We ran r2SCAN+rVV10 shifted to the HSE06 gap on KHF (C2/m) and found that its direct absorption edge (α = 1 μm⁻¹) is 8.25 eV, its calculated excess of the optical onset over the energy gap is 0.19 eV, its direct absorption edge (α = 10 μm⁻¹) is 8.67 eV, its direct absorption coefficient at 589 nm is 0.00 per μm and its maximum theoretical PV efficiency for a 0.5-micrometer-thick absorber (direct absorption only) is 0.0 %.
We ran r2SCAN+rVV10 shifted to the HSE06 gap on K2Tl2SnBr6 (C2/m) and found that its direct absorption edge (α = 1 μm⁻¹) is 3.25 eV, its calculated excess of the optical onset over the energy gap is 0.10 eV, its direct absorption edge (α = 10 μm⁻¹) is 3.54 eV, its direct absorption coefficient at 589 nm is 0.00 per μm and its maximum theoretical PV efficiency for a 0.5-micrometer-thick absorber (direct absorption only) is 2.4 %.
We ran r2SCAN shifted to the HSE06 gap on Y2(CN2)3 (R-3c) and found that its direct absorption edge (α = 1 μm⁻¹) is 5.32 eV, its calculated excess of the optical onset over the energy gap is 0.09 eV, its direct absorption edge (α = 10 μm⁻¹) is 5.32 eV, its direct absorption coefficient at 589 nm is 0.00 per μm and its maximum theoretical PV efficiency for a 0.5-micrometer-thick absorber (direct absorption only) is 0.0 %.
When RbAcSnS4 (P2_1/m) is calculated with r2SCAN+rVV10 shifted to the HSE06 gap, the direct absorption edge (α = 1 μm⁻¹) is 3.38 eV, the calculated excess of the optical onset over the energy gap is 0.10 eV, the direct absorption edge (α = 10 μm⁻¹) is 4.01 eV, the direct absorption coefficient at 589 nm is 0.00 per μm and the maximum theoretical PV efficiency for a 0.5-micrometer-thick absorber (direct absorption only) is 1.7 %.
When KLiYF5 (P2_1/c) is calculated with r2SCAN shifted to the HSE06 gap, the direct absorption edge (α = 1 μm⁻¹) is 9.51 eV, the calculated excess of the optical onset over the energy gap is 0.07 eV, the direct absorption edge (α = 10 μm⁻¹) is 10.37 eV, the direct absorption coefficient at 589 nm is 0.00 per μm and the maximum theoretical PV efficiency for a 0.5-micrometer-thick absorber (direct absorption only) is 0.0 %.
We ran r2SCAN+U+rVV10 shifted to the HSE06 gap on (NH4)2VO(P2O7) (P4bm) and found that its direct absorption edge (α = 1 μm⁻¹) is 5.44 eV, its calculated excess of the optical onset over the energy gap is 1.09 eV, its direct absorption edge (α = 10 μm⁻¹) is 7.20 eV, its direct absorption coefficient at 589 nm is 0.00 per μm and its maximum theoretical PV efficiency for a 0.5-micrometer-thick absorber (direct absorption only) is 0.0 %.
When C11H23N3OS2 (P-1) is calculated with r2SCAN+rVV10 shifted to the HSE06 gap, the direct absorption edge (α = 1 μm⁻¹) is 4.01 eV, the calculated excess of the optical onset over the energy gap is 0.02 eV, the direct absorption edge (α = 10 μm⁻¹) is 4.60 eV, the direct absorption coefficient at 589 nm is 0.00 per μm and the maximum theoretical PV efficiency for a 0.5-micrometer-thick absorber (direct absorption only) is 0.0 %.
When K7SrGd2B15O30 (R32) is calculated with r2SCAN shifted to the HSE06 gap, the direct absorption edge (α = 1 μm⁻¹) is 6.90 eV, the calculated excess of the optical onset over the energy gap is 0.80 eV, the direct absorption edge (α = 10 μm⁻¹) is 7.72 eV, the direct absorption coefficient at 589 nm is 0.00 per μm and the maximum theoretical PV efficiency for a 0.5-micrometer-thick absorber (direct absorption only) is 0.0 %.
We ran r2SCAN shifted to the HSE06 gap on KNaNbOF5 (Pna2_1) and found that its direct absorption edge (α = 1 μm⁻¹) is 6.54 eV, its calculated excess of the optical onset over the energy gap is 0.01 eV, its direct absorption edge (α = 10 μm⁻¹) is 7.59 eV, its direct absorption coefficient at 589 nm is 0.00 per μm and its maximum theoretical PV efficiency for a 0.5-micrometer-thick absorber (direct absorption only) is 0.0 %.
When BaS (P63/mmc) is calculated with r2SCAN+rVV10 shifted to the HSE06 gap, the direct absorption edge (α = 1 μm⁻¹) is 3.16 eV, the calculated excess of the optical onset over the energy gap is 0.32 eV, the direct absorption edge (α = 10 μm⁻¹) is 3.53 eV, the direct absorption coefficient at 589 nm is 0.00 per μm and the maximum theoretical PV efficiency for a 0.5-micrometer-thick absorber (direct absorption only) is 2.7 %.
When C6H6AgClN4O4 (P-1) is calculated with r2SCAN+rVV10 shifted to the HSE06 gap, the direct absorption edge (α = 1 μm⁻¹) is 4.86 eV, the calculated excess of the optical onset over the energy gap is 0.11 eV, the direct absorption edge (α = 10 μm⁻¹) is 5.04 eV, the direct absorption coefficient at 589 nm is 0.00 per μm and the maximum theoretical PV efficiency for a 0.5-micrometer-thick absorber (direct absorption only) is 0.0 %.
When Li3GaH6 (P21/c) is calculated with r2SCAN shifted to the HSE06 gap, the direct absorption edge (α = 1 μm⁻¹) is 4.09 eV, the calculated excess of the optical onset over the energy gap is 0.67 eV, the direct absorption edge (α = 10 μm⁻¹) is 4.81 eV, the direct absorption coefficient at 589 nm is 0.00 per μm and the maximum theoretical PV efficiency for a 0.5-micrometer-thick absorber (direct absorption only) is 0.4 %.
When Na3Y2RhO6 (C2/m) is calculated with r2SCAN shifted to the HSE06 gap, the direct absorption edge (α = 1 μm⁻¹) is 3.88 eV, the calculated excess of the optical onset over the energy gap is 0.15 eV, the direct absorption edge (α = 10 μm⁻¹) is 4.00 eV, the direct absorption coefficient at 589 nm is 0.00 per μm and the maximum theoretical PV efficiency for a 0.5-micrometer-thick absorber (direct absorption only) is 0.2 %.
When C18H15Br2NO2 (Pc) is calculated with r2SCAN+rVV10 shifted to the HSE06 gap, the direct absorption edge (α = 1 μm⁻¹) is 3.12 eV, the calculated excess of the optical onset over the energy gap is 0.07 eV, the direct absorption edge (α = 10 μm⁻¹) is 3.14 eV, the direct absorption coefficient at 589 nm is 0.00 per μm and the maximum theoretical PV efficiency for a 0.5-micrometer-thick absorber (direct absorption only) is 1.6 %.
When LaAlO3 (Cmcm) is calculated with r2SCAN shifted to the HSE06 gap, the direct absorption edge (α = 1 μm⁻¹) is 6.37 eV, the calculated excess of the optical onset over the energy gap is 0.29 eV, the direct absorption edge (α = 10 μm⁻¹) is 6.96 eV, the direct absorption coefficient at 589 nm is 0.00 per μm and the maximum theoretical PV efficiency for a 0.5-micrometer-thick absorber (direct absorption only) is 0.0 %.
We ran r2SCAN+rVV10 shifted to the HSE06 gap on C22H24CoN4O8 (P-1) and found that its direct absorption edge (α = 1 μm⁻¹) is 4.84 eV, its calculated excess of the optical onset over the energy gap is 0.88 eV, its direct absorption edge (α = 10 μm⁻¹) is 5.65 eV, its direct absorption coefficient at 589 nm is 0.00 per μm and its maximum theoretical PV efficiency for a 0.5-micrometer-thick absorber (direct absorption only) is 0.0 %.